Simulation summary

* Ta2NbRh [Ama2]: DFT (r2SCAN) ε″ (interband, 0.5 eV) 94, ε″ (interband, 0.75 eV) 73, ε″ (interband, 1 eV) 53, ε″ (interband, 1.25 eV) 48, ε″ (interband, 1.5 eV) 47, ε″ (interband, 2 eV) 37
* Pd5Au2Bi [I4/mmm]: DFT (r2SCAN) ε″ (interband, 3 eV) 11, ε″ (interband, 5 eV) 6.4
* ordered Au3In0.75Al0.25 [P4/mmm]: DFT (r2SCAN) ε″ (interband, 3 eV) 7.0, ε″ (interband, 5 eV) 4.9
* TiSb [P213]: DFT (r2SCAN) ε″ (interband, 3 eV) 17, ε″ (interband, 5 eV) 14